Calculated properties

When GaInCdSe2Te2 (No. 5) (at 2 GPa) is calculated with AK13, the mean electronic relative permittivity is 6.637 and the long-wavelength refractive index (mean over directions) is 2.576. We ran PBEsol on SnSrRb2Te4 (No. 121) (remark: doubtful) and found that its mean electronic relative permittivity is 6.827 and its long-wavelength refractive index (mean over directions) is 2.613. When ZrHf3Na2N6 (No. 8) is calculated with PBEsol, the mean electronic relative permittivity is 7.793 and the long-wavelength refractive index (mean over directions) is 2.792. We ran LDA on Ca2Mg2AsS2Cl (Imm2) and found that its mean electronic relative permittivity is 6.222 and its long-wavelength refractive index (mean over directions) is 2.494. When Zn3Cd2SSe4 (No. 8) is calculated with PBEsol (remark: doubtful), the mean electronic relative permittivity is 7.404 and the long-wavelength refractive index (mean over directions) is 2.721. We ran AK13 on tricalcium tungstate (No. 12) (+3% uniaxial strain along [100]) and found that its mean electronic relative permittivity is 3.787 and its long-wavelength refractive index (mean over directions) is 1.946. We ran r²SCAN+D3(BJ)-ATM on ScLiTe2 (No. 164) and found that its mean electronic relative permittivity is 9.777 and its long-wavelength refractive index (mean over directions) is 3.127. When Sn2Cd3BaO8 (No. 6) is calculated with PBEsol (remark: doubtful), the mean electronic relative permittivity is 5.193 and the long-wavelength refractive index (mean over directions) is 2.279. We ran r²SCAN+D3(BJ)-ATM on BeRb3KP2 (No. 160) and found that its mean electronic relative permittivity is 4.045 and its long-wavelength refractive index (mean over directions) is 2.011. When Al2In3P4As (No. 44) is calculated with PBEsol (remark: doubtful), the mean electronic relative permittivity is 10.26, the mean lattice thermal conductivity at 300 K is 21.02 W/(m K), the mean lattice thermal conductivity at 300 K with a single isotope of each element is 21.07 W/(m K) and the long-wavelength refractive index (mean over directions) is 3.204. When CdGa2Se2Te2 (C2) is calculated with r²SCAN+D3(BJ), the mean electronic relative permittivity is 7.686 and the long-wavelength refractive index (mean over directions) is 2.772. We ran r²SCAN+D3(BJ) on InAlMgS4 (No. 16) and found that its mean electronic relative permittivity is 4.624 and its long-wavelength refractive index (mean over directions) is 2.150.